Computed values

With r²SCAN+rVV10, we obtain for the Bi2In2Te5(0001) surface (#164) (top layer Te, then In) an energy per unit area to cleave the crystal of 20.9 meV Å⁻² and a mean in-plane tensile surface stress of 0.2 N/m.
Calculations on the (0001) surface of In3Se4 (R-3m) (ending in Se over In) with r²SCAN+rVV10 yield an energy per unit area to cleave the crystal of 17.6 meV Å⁻² and a mean in-plane tensile surface stress of 0.2 N/m.
With r²SCAN+rVV10, we obtain for the (0001) face of platinum diselenide (PtSe2) (#166) (top layer Se, then Pt) an energy per unit area to cleave the crystal of 21.8 meV Å⁻² and a mean in-plane tensile surface stress of 0.1 N/m.
Calculations on the SnGeO3(100) surface (#14) (top layer O, then Ge) with r²SCAN+rVV10 yield an energy per unit area to cleave the crystal of 12.5 meV Å⁻² and a mean in-plane tensile surface stress of 0.0 N/m.
Calculations on the ordered Zr0.5Ti0.5Se2(001) surface (#10) (top layer 2 Se, then ZrTi) with r²SCAN+rVV10 yield an energy per unit area to cleave the crystal of 21.8 meV Å⁻² and a mean in-plane tensile surface stress of 0.0 N/m.
With r²SCAN+rVV10, we obtain for the (010) surface of NH4Sn(SO4)F (P21/c) (ending in H over N) an energy per unit area to cleave the crystal of 36.2 meV Å⁻² and a mean in-plane tensile surface stress of 0.2 N/m.
With r²SCAN+rVV10, we obtain for the 1T-vanadium disulfide(0001) surface (top layer S, then V) an energy per unit area to cleave the crystal of 25.1 meV Å⁻² and a mean in-plane tensile surface stress of 0.2 N/m.
Calculations on the C6H6CdN10O2S(010) surface (#2) (top layer H, then half a plane of H and O) with r²SCAN+rVV10 yield an energy per unit area to cleave the crystal of 15.0 meV Å⁻² and a mean in-plane tensile surface stress of 0.1 N/m.
Calculations on the PtRhTe4(100) surface (#10) (top layer 2 Te, then PtRh) with r²SCAN+rVV10 yield an energy per unit area to cleave the crystal of 45.4 meV Å⁻² and a mean in-plane tensile surface stress of 0.9 N/m.
With r²SCAN+rVV10, we obtain for the CdI2-type magnesium iodide(0001) surface (top layer I, then Mg) an energy per unit area to cleave the crystal of 12.6 meV Å⁻² and a mean in-plane tensile surface stress of 0.0 N/m.
With r²SCAN+rVV10, we obtain for the 2H β-gallium selenide(0001) surface (top layer Se, then Ga) an energy per unit area to cleave the crystal of 16.0 meV Å⁻² and a mean in-plane tensile surface stress of 0.1 N/m.
With r²SCAN+rVV10, we obtain for the SnSb2Te4(0001) surface (#166) (top layer Te, then Sb) an energy per unit area to cleave the crystal of 20.2 meV Å⁻² and a mean in-plane tensile surface stress of 0.2 N/m.
With r²SCAN+rVV10, we obtain for the 2H-tungsten disulfide(0001) surface (#194) (top layer S, then W) an energy per unit area to cleave the crystal of 22.4 meV Å⁻² and a mean in-plane tensile surface stress of 0.1 N/m.
With r²SCAN+rVV10, we obtain for the (010) surface of PbS (Cmcm) (ending in Pb over S) an energy per unit area to cleave the crystal of 31.0 meV Å⁻² and a mean in-plane tensile surface stress of 0.0 N/m.
With r²SCAN+rVV10, we obtain for the (010) face of hafnium triselenide (HfSe3) (#63) (top layer 2 Se, then Hf) an energy per unit area to cleave the crystal of 19.0 meV Å⁻² and a mean in-plane tensile surface stress of 0.0 N/m.
Calculations on the Y2CoC(001) surface (#71) (top layer Y, then CoC) with r²SCAN+rVV10 yield an energy per unit area to cleave the crystal of 120.6 meV Å⁻² and a mean in-plane tensile surface stress of 0.3 N/m.
With r²SCAN+rVV10, we obtain for the UO2Br(010) surface (#63) (top layer Br, then UO) an energy per unit area to cleave the crystal of 14.7 meV Å⁻² and a mean in-plane tensile surface stress of 0.1 N/m.
With r²SCAN+rVV10, we obtain for the (001) face of tin(IV) fluoride (SnF4) (#139) (top layer half a plane of F, then SnF2) an energy per unit area to cleave the crystal of 35.9 meV Å⁻² and a mean in-plane tensile surface stress of -0.4 N/m.
Calculations on the Te3SeO8(001) surface (#2) (top layer O, then Se) with r²SCAN+rVV10 yield an energy per unit area to cleave the crystal of 27.9 meV Å⁻² and a mean in-plane tensile surface stress of -0.1 N/m.
With r²SCAN+rVV10, we obtain for the ScSiTe3(0001) surface (#162) (top layer 3 Te, then Si) an energy per unit area to cleave the crystal of 17.4 meV Å⁻² and a mean in-plane tensile surface stress of 0.0 N/m.
With r²SCAN+rVV10, we obtain for the (0001) face of tantalum disulfide (TaS2) (#194) (top layer S, then Ta) an energy per unit area to cleave the crystal of 15.2 meV Å⁻² and a mean in-plane tensile surface stress of -0.2 N/m.
With r²SCAN+rVV10, we obtain for the SbSiSe3(0001) surface (#148) (top layer 3 Se, then Si) an energy per unit area to cleave the crystal of 17.7 meV Å⁻² and a mean in-plane tensile surface stress of 0.1 N/m.
With r²SCAN+rVV10, we obtain for the (001) face of titanium triselenide (TiSe3) (#11) (top layer 2 Se, then Ti) an energy per unit area to cleave the crystal of 23.1 meV Å⁻² and a mean in-plane tensile surface stress of 0.0 N/m.
Calculations on the (001) surface of VO(PO4) (P4/n) (ending in O over 4 O) with r²SCAN+rVV10 yield an energy per unit area to cleave the crystal of 26.2 meV Å⁻² and a mean in-plane tensile surface stress of 0.1 N/m.
With r²SCAN, we obtain for the MgB(0001) surface (#166) (top layer Mg, then 2 B) an energy per unit area to cleave the crystal of 117.1 meV Å⁻² and a mean in-plane tensile surface stress of 0.7 N/m.
Calculations on the (20-1) surface of Ge2SiAs3 (C2/m) (ending in As over As and As) with r²SCAN+rVV10 yield an energy per unit area to cleave the crystal of 19.7 meV Å⁻² and a mean in-plane tensile surface stress of 0.4 N/m.
Calculations on the (010) surface of stibioclaudetite (SbAsO3) (P21/c) (ending in AsO over SbO) with r²SCAN+rVV10 yield an energy per unit area to cleave the crystal of 25.0 meV Å⁻² and a mean in-plane tensile surface stress of 0.0 N/m.
With r²SCAN+rVV10, we obtain for the ordered GaSe0.5S0.5(0001) surface (#164) (top layer S, then Ga) an energy per unit area to cleave the crystal of 16.0 meV Å⁻² and a mean in-plane tensile surface stress of 0.1 N/m.
With r²SCAN+rVV10, we obtain for the (010) face of hafnium pentatelluride (HfTe5) (#63) (top layer 2 Te, then Te) an energy per unit area to cleave the crystal of 17.2 meV Å⁻² and a mean in-plane tensile surface stress of -0.1 N/m.
With r²SCAN+rVV10, we obtain for the (0001) face of hafnium disulfide (HfS2) (#194) (top layer S, then Hf) an energy per unit area to cleave the crystal of 12.2 meV Å⁻² and a mean in-plane tensile surface stress of 0.0 N/m.
Calculations on the Pd5AlI2(001) surface (#139) (top layer I, then 2 Pd) with r²SCAN+rVV10 yield an energy per unit area to cleave the crystal of 25.1 meV Å⁻² and a mean in-plane tensile surface stress of 0.2 N/m.
With r²SCAN+rVV10, we obtain for the VO3(001) surface (#12) (top layer half a plane of O, then half a plane of O and 2 O) an energy per unit area to cleave the crystal of 10.1 meV Å⁻², a height of occupied surface states above the valence-band maximum (VBM) of 0.11 eV and a mean in-plane tensile surface stress of 0.1 N/m.